Computed values

Calculations on the reaction Sb(CH3)3(g) → Sb(CH3)2* + CH3* (dissociative adsorption; Sb(CH3)2 goes to the Si rest atom and CH3 to the Si adatom) at an adatom and the nearest rest atom (bare Si and bare Si) on clean Si(111)-2×2 with adatoms (1.54 nm² cell) with r²SCAN+rVV10 yield a length of the new Sb-Si bond in the product of 2.61 Å and a length of the new C-Si bond in the product of 1.88 Å.